| Compound | System | Functional | Remark | Result |
|---|---|---|---|---|
| Si2N2O (amorphous, surface groups per nm²: 1.7 NH2, 3.4 OH, 3.4 NH) | etch step (*NH)2(*O)SiF + HF(g) → (*NH)2SiF2 + *OH (HF breaking the Si-O back bond), starting coordination of the Si site: 1 F at 1.59 Å + 1 O at 1.64 Å + 2 N at 1.69, 1.71 Å, scissile bond 1.64 Å, A_cell = 1.18 nm² | RPBE//r²SCAN+rVV10 | not checked against measurements; its edge-sharing tetrahedra may be unusually reactive; one patch of a glass that a learned potential made; one site of one small amorphous model; the surface is metastable, as it has a lower form | E(product) − E(separated reactants) -0.40 eV |
| polar orthorhombic (Pca21) ZrO2 with Ga on 6.25% of the cation sites and compensating vacancies on 1.56% of the O sites | (111) film at 0% biaxial strain, one quasi-random Zr30Ga2O63 cell, single domain, axis 1 the long one and 3 along the polarization as counted from fluorite | LDA | not checked against measurements | e33 -1.48 C m⁻²; e31 -0.39 C m⁻²; e32 -1.72 C m⁻²; e15 -0.08 C m⁻²; e24 1.08 C m⁻² |